Calculated properties

* melt-quenched amorphous InGaZnO₄ (quench rate 270 K/ps), O atom (bonded to 2 In and 1 Zn; to 2 In and 2 Zn without the defect; 2.90 Å from the defect) at interstitial H (charge +1; as a hydroxyl; nearest metals In at 2.7 Å, Zn at 2.8 Å, In at 2.8 Å, In at 3.1 Å and In at 3.1 Å): HSE06 on r2SCAN geometries (remark: such values missed their lab check; a learned potential made the glass; includes a lasting rearrangement of the glass) quadrupole coupling C_Q of ¹⁷O 3.75 MHz